Calculated properties

Pa3Co20B6 in #225; DFT-r2SCAN; E_f: -0.20 eV/atom
Al2WO6 in P42/mnm; DFT-HSE06; E_f: -2.66 eV/atom
NaMo2O4F5 in #5; HSE06+D3; E_f: -2.25 eV/atom
Sr39NdCu15HgO64 in #1; r²SCAN+U; E_f: -2.31 eV/atom
HgGaO2 in #12; r²SCANh; E_f: -1.26 eV/atom
Ca3Ga in #63; DFT-r2SCAN; E_f: -0.30 eV/atom
NaIr5Zn2Al2As in P4/nmm; DFT-r2SCAN; E_f: -0.59 eV/atom
Ca2Sc2O5 in Cmcm; DFT-r2SCAN; E_f: -3.56 eV/atom
Al12Mo12O35N in #8; r²SCAN+U; E_f: -2.50 eV/atom
Th4TiN5 in #71; DFT-r2SCAN; E_f: -1.73 eV/atom
TlCu3O4 in #123; r²SCAN+U+rVV10; E_f: -0.67 eV/atom
WBTe3 in #164; r²SCAN+D4; E_f: 0.00 eV/atom